Simulation summary

[PBEsol] V2CSi (R-3m): lattice parameter a = 2.865 angstrom, lattice parameter c = 19.00 angstrom, density = 5.237 g/cm3, average nearest-neighbor distance = 2.154 angstrom, minimum nearest-neighbour distance = 1.991 angstrom
[MACE-MPA-0 (machine-learned potential)] W₄Mo (No. 166): V/N = 16 Å3/atom
[PBEsol] fluorite-type CoSi2 (Fm-3m), neutral Si vacancy, 24-atom cell: DOS within ~0.4 eV of EF = 0.438 states/eV per atom
[PBE] rocksalt ScS, (001)-oriented surface, film 12.9 angstroms in thickness: work function Φ = 2.8 eV
[PBE] NbMoN₂ (No. 194): V/N = 10 Å3/atom
[MACE-MPA-0 (machine-learned potential)] ScAlO₃ (No. 148), (112̄0)-oriented surface, film 5.1 angstroms in thickness: specific surface energy = 1.4 J m-2
[LAK] fcc Rh: DOS within ~0.4 eV of EF = 1.293 states/eV per atom
[LDA] HfTe₂ (No. 164): DOS within ~0.2 eV of EF = 0.307 states/eV per atom, ⟨vF⟩ = 5.194 10⁵ m/s
[HSE06] GaAl₃PAs₃ (No. 6), neutral Al_P, simulation box of 32 atoms: total magnetic moment per cell = 2 μB, highest spin moment of any atom = 0.201 μB
[r2SCAN+D3(BJ)] WZrS₃Se (No. 156), neutral V_W, supercell size: 24 atoms, reference: pure elements: E_f = 5.0 eV
[r²SCAN] ScSbSe₂Te (No. 160) (remark: doubtful): me* = 0.54 m0
[PBE] Co3Cu2 (Immm): DOS within ~0.2 eV of EF = 0.985 states/eV per atom, spin polarization ratio near the Fermi energy = -67.15 %, highest spin moment of any atom = 1.591 μB
[PBEsol] NiRu₃Al₄ (No. 229), Pt_Ni, 1/4 substitution: lattice parameter a = 5.918 angstrom, mean distance between the dopant and its 8 nearest neighbours = 2.607 angstrom, lattice volume change on a per-atom basis = 0.889 %
[r²SCAN] Cd3HgSeS3 (Pm) (remark: doubtful: it includes the strain energy of another functional's geometry): mixing enthalpy with respect to Pm Cd₃HgSe₄ and Pm Cd₃HgS₄ = 8.788 meV per atom
[LDA] TiTaSi₄ (No. 22), (110)-oriented surface, film 8.3 angstroms in thickness: work function Φ = 4.4 eV
[MS2] HfTiSe₄, 2D sheet (remark: doubtful: the average over energy may be far from the value at the Fermi level itself, and can even change the other way): DOS within ~0.4 eV of EF = 0.127 states/eV per atom